Computed values

Formula & Symmetry & System & Functional & Remark & Result \\
\hline
ordered CdS0.25Se0.75 & Pmm2, #25 & Cl-for-S substitution, 1 in 4 & PBEsol+D3 & - & computed largest spacing between adjacent energy levels near the Fermi level 0.551 eV; computed energy separation between the highest filled and lowest empty states 0.000 eV \\
Mg2CdZnO4 (100) surface & I-42m, #121 & 4.7 Å film & r2SCAN & - & mean distance to the closest neighbouring atom 1.917 angstrom; vertical distance between the film's topmost and bottommost nuclei 4.232 angstrom; shortest interatomic distance 1.838 angstrom \\
HfSSe & P1, #1 & As-for-Se substitution (site 1 of 5), 1 in 10 & rVV10 & - & ΔE_sub 2.01 eV \\
Ba3SiI2 (010) surface & Fddd, #70 & 10.4 Å film & HISS & - & E_vac − E_CBM 1.95 eV \\
Pb2CdSeTe2 & P-3m1, #164 & As-for-Te substitution, 1 in 8 & optB88-vdW & doubtful: it includes the strain energy of another functional's geometry & ΔE_sub 1.37 eV \\
MoOI4 & I4/m & - & LDA & - & E_f -1.30 eV/atom \\
Mg5Pt3 & I4/mcm & (101) surface, 7.0 Å film & PBEsol & doubtful & electronic DOS in a window of about ±0.2 eV centered on the Fermi energy 0.375 states/eV per atom \\
BaFeSi3 & - & (100) slab, about 8 Å thick (on the ordered crystal's own axes), with Ni for the outermost Fe & PBEsol & - & mean distance to the closest neighbouring atom 2.473 angstrom; out-of-plane distance between the outermost atoms 6.875 angstrom; first-neighbor distance from a substitutional site to the film's host atoms 2.271 angstrom \\
Fe3Ge & Pm-3m & Pt substituting for Ge, 1 in 8 & PBEsol & - & lattice parameter a 3.598 angstrom; avg. dopant–NN distance (12 neighbors) 2.574 angstrom; change in cell volume per atom 1.277 % \\
Y6As2PTe3 & P-1, #2 & neutral antisite P on the As sublattice, 36-atom cell & PBEsol & - & electronic DOS in a window of about ±0.4 eV centered on the Fermi energy 0.343 states/eV per atom \\
BaSr3O3 & R3m, #160 & - & MACE-MPA-0 (machine-learned potential) & - & bulk modulus 28 GPa \\
Ag2HgSiS4 & Pmn21, #31 & Ga-for-Hg substitution, 1 in 4 & WC & doubtful: it includes the strain energy of another functional's geometry & ΔE_sub 0.23 eV \\
Sc2SnN & - & (11-20) slab, about 10 Å thick (on the ordered crystal's own axes), with Lu for the outermost Sc & PBEsol & - & mean distance to the closest neighbouring atom 2.367 angstrom; out-of-plane distance between the outermost atoms 8.329 angstrom; first-neighbor distance from a substitutional site to the film's host atoms 2.130 angstrom \\
Y6As5S & C2/m, #12 & neutral missing Y atom (site 1 of 2), 36-atom cell, from the pure elements & r2SCAN & - & formation energy 4.91 eV \\
Mg2NiGa3 & - & (010) film, about 8 Å thick (on the ordered crystal's own axes), with Li for the outermost Mg & PBEsol & doubtful & electronic DOS in a window of about ±0.2 eV centered on the Fermi energy 0.380 states/eV per atom \\
rock-salt scandium monosulphide & - & Se-for-S substitution, 6.25% Se & r2SCAN & - & electronic DOS in a window of about ±0.4 eV centered on the Fermi energy 0.541 states/eV per atom \\
CoAl6Ge2 (10-10) surface & P-62m, #189 & 5.7 Å film & PBEsol & - & electronic DOS in a window of about ±0.2 eV centered on the Fermi energy 0.449 states/eV per atom \\
TiPd12Sn3 & P4/mmm, #123 & neutral missing Pd atom (site 5 of 5), 32-atom cell & PBEsol & - & electronic DOS in a window of about ±0.4 eV centered on the Fermi energy 0.339 states/eV per atom \\
Zr3NbAl12 & P4mm & - & rev-vdW-DF2 & - & electronic DOS in a window of about ±0.4 eV centered on the Fermi energy 0.300 states/eV per atom \\
Sr2MgGa3Sn4 & C222, #21 & Bi-for-Sn substitution (site 1 of 3), 1 in 12 & r2SCAN & - & electronic DOS in a window of about ±0.4 eV centered on the Fermi energy 0.306 states/eV per atom \\
RbLi2SbBr6 & R-3, #148 & - & PBEsol & without LO-TO splitting & highest-frequency Γ mode without LO–TO splitting 269 cm-1 \\
Cd2HgSe3 & R3, #146 & Ga-for-Cd substitution (site 2 of 2), 1 in 8 & HSE06 & - & computed largest spacing between adjacent energy levels near the Fermi level 0.353 eV; computed energy separation between the highest filled and lowest empty states 0.000 eV \\
BaCaPb4 & Pnma & - & HSE06 & - & E_f -0.43 eV/atom \\
Ca2LaAg2Ge2 & - & (11-20) film, about 11 Å thick (on the ordered crystal's own axes), with Li for the outermost Ag & HSE06 & - & computed bandgap energy 0.00 eV \\
CaHgBr2 (11-20) surface & R-3m, #166 & 14.5 Å film & HSE06 & doubtful: the result may owe much to the strain of another method's geometry & computed bandgap energy 2.50 eV \\
BeZn3O4 & Pmn21, #31 & Ga-for-Zn substitution (site 2 of 2), 1 in 12 & HSE06 & - & computed largest spacing between adjacent energy levels near the Fermi level 3.122 eV; computed energy separation between the highest filled and lowest empty states 0.000 eV \\
copper(II) tantalate (100) surface & P-1, #2 & 7.3 Å film & LDA+U & not the ground state & net magnetic moment μ 0.11 μB per atom \\
Au2Cu (001) surface & I4/mmm, #139 & 5.7 Å film & LDA & - & electronic DOS in a window of about ±0.2 eV centered on the Fermi energy 0.291 states/eV per atom \\
InAl3PAs3 & P3m1 & (11-20) surface, 4.0 Å film & PBEsol & - & ionisation energy 5.70 eV \\
CsSiTe3 & Cc, #9 & I-for-Te substitution (site 2 of 6), 1 in 24 & DD-r2SCANH & - & computed largest spacing between adjacent energy levels near the Fermi level 1.441 eV; computed energy separation between the highest filled and lowest empty states 1.441 eV; total spin moment per cell 1 μB; highest spin moment of any atom 0.360 μB \\
YSO & Cmce, #64 & neutral missing Y atom, 36-atom cell, from the pure elements & PET-OMat-S+D3(BJ) (machine-learned potential) & - & formation energy 10.52 eV \\
Ag4Al3 (001) surface & I4/mmm, #139 & 13.9 Å film & PET-OMat-S (machine-learned potential) & - & surface energy γ 1.14 J m⁻² \\